Computed values

Pd₂Ge (space group I4/mmm), Zn_{Ge} defect, 1 in 8 by r2SCAN+SOC → DOS near EF (about ±0.4 eV) 0.410 states/eV per atom
Mn2NiO8 (space group P-3) by MS-B86bl (remark: doubtful: it includes the strain energy of another functional's geometry) → E_form -0.91 eV atom⁻¹
Pd₂BaGeAs (space group I4/mmm), Ge_{As}[0] defect, 30-atom cell by r2SCAN+rVV10 → DOS near EF (about ±0.4 eV) 0.432 states/eV per atom
SnHfSr₂O₆ (space group I4/m), (1 0 0) surface plane, 11.4 Å film by LDA → IP 6.14 eV
Au₃Ba₄ (space group R-3m), (10-11) surface plane, 9.4 Å film by SCAN+rVV10 → DOS near EF (about ±0.2 eV) 0.938 states/eV per atom
La2Ti2O7, (110) film, about 12 Å thick (on the ordered crystal's own axes) by PBEsol → conduction band minimum below the vacuum level 2.13 eV
anti-ThCr2Si2-type BiGd₂O₂, Ta_{Gd} defect, 25% Ta by HSE06 → total magnetic moment per cell 22.11 μ_B, largest local spin magnetic moment μ_spin 6.977 μ_B
Al₉Mg₅ (space group R-3m), V_{Al}[0] defect (site 3 of 3), 56-atom cell by BLYP → DOS near EF (about ±0.4 eV) 0.415 states/eV per atom
Cd4S3Te (space group Cm), (010) surface, 8.5 Å film by PET-MAD-S 1.6 (machine-learned potential) → specific surface energy 0.30 J/m2
Sn₂AgAs₃ (space group Cc), S_{As} defect (site 1 of 3), 1 in 18 by LDA (remark: doubtful: it includes the strain energy of another functional's geometry) → energy of substitution -0.04 eV
HgSbAs (space group P3m1), (11-20) surface plane, 9.9 Å film by HSE06 (remark: doubtful: it includes the strain energy of another functional's geometry) → specific surface energy 0.09 J/m2
GaScCa (space group P4/nmm) by r2SCAN → lattice parameter a 4.759 Å, c-axis lattice parameter 6.962 Å
In₃PdCa₃Ge₂ (space group P-62m), (10-10) surface plane, 6.3 Å film by r2SCAN+SOC → work function Φ 3.52 eV
Zn₄CdSe₂Te₃ (space group Cm), (0 1 0) surface plane, 8.5 Å film by Stillinger-Weber (force field) → specific surface energy 0.76 J/m2
PtNbS₂Te₂ (space group P1) by rev-vdW-DF2 (remark: doubtful: it relaxed to a cell whose proportions differ from the given one's by over 8%) → DOS near EF (about ±0.4 eV) 0.557 states/eV per atom
AlMo₂Ti₂C₃ (space group P3m1) by SevenNet-0 (machine-learned potential) → Hill-averaged shear modulus GH 68.37 GPa, aggregate Young's modulus Y (VRH) 182.2 GPa, C11 274.7 GPa, C12 133.3 GPa, C13 135.6 GPa, C33 269.3 GPa [observed: AlMo2Ti2C3 (P63/mmc): Young's modulus = 374.15 GPa (polycrystal, hot-pressed, 99% dense)]
Pt₃TaSe₈ (space group P-3m1), P_{Se} defect (site 2 of 4), 1 in 24 by r2SCAN → DOS near EF (about ±0.4 eV) 0.277 states/eV per atom
Ca2Rh3P (space group R-3m), neutral Ca-on-Rh antisite, 24-atom cell, from the pure elements by r2SCAN → formation enthalpy 2.13 eV
Ru₃Nb (space group I4/mmm), (1 0 0) surface plane, 3.8 Å film by optB88-vdW (remark: doubtful: it includes the strain energy of another functional's geometry) → specific surface energy 2.85 J/m2
Ru₃ZrC (space group Pm-3m), Ti_{Zr} defect, 1 in 8 by r2SCAN → DOS near EF (about ±0.4 eV) 0.312 states/eV per atom
Al₅NiCo₂Ir₂ (space group P2/m) by PBEsol (remark: without LO-TO splitting) → highest phonon wavenumber at q = 0 (without LO–TO splitting) 415 1/cm
ZnSc₂Mg (space group P4mm), (1 1 0) surface plane, 8.9 Å film by HSEsol → work function Φ 3.26 eV
infinite-layer SrCuO2 (space group P4/mmm), Rh substituting for Sr, 1 in 8 by HSE06 → DOS near EF (about ±0.4 eV) 0.146 states/eV per atom
strontium thiogallate (SrGa₂S₄) (space group I422) by r2SCAN → onset of the high-absorption region (α ≥ 10/μm) 4.071 eV, optical reflectance for 589 nm light 16.97 %, n at 589 nm 2.401, extinction coefficient κ (λ = 589 nm) 0.000, n at 193 nm 2.909, extinction coefficient κ (λ = 193 nm) 1.790
Rh₂MgCa₂ (space group P4/mbm), (1 0 0) surface plane, 13.9 Å film by r2SCAN+rVV10 → computed electronic band gap 0.00 eV
GaIn₇Se₄S₄ (space group P3m1), Sb_{S} defect (site 2 of 4), 1 in 12 by r2SCAN+D3(BJ) → computed largest energy gap near the Fermi level 0.403 eV, computed HOMO-LUMO gap 0.000 eV
Ni₃Pd₃FeMn (space group P4mm) by r2SCAN → DOS near EF (about ±0.4 eV) 0.559 states/eV per atom, spin polarization around the Fermi energy -47.34 %, largest local spin magnetic moment μ_spin 4.060 μ_B
Al₄CuAg₃La₂ (space group P-4m2), Ga_{Al} defect (site 2 of 3), 5% Ga by PBEsol → DOS near EF (about ±0.4 eV) 0.642 states/eV per atom
Al₄InN₅ (space group I-4), (1 0 0) surface plane, 14.2 Å film by r2SCAN+SOC → specific surface energy 3.64 J/m2
CrV₂B₆ (space group P6/mmm), Ta_{V} defect, 1 in 12 by r2SCAN → energy of substitution 0.41 eV
AlGa₅N₃As₃ (space group P31m), (10-10) surface plane, 10.7 Å film by r2SCAN → IP 4.65 eV
ZnAg₂La (space group R-3m) by PBEsol (remark: without LO-TO splitting) → highest phonon wavenumber at q = 0 (without LO–TO splitting) 161 1/cm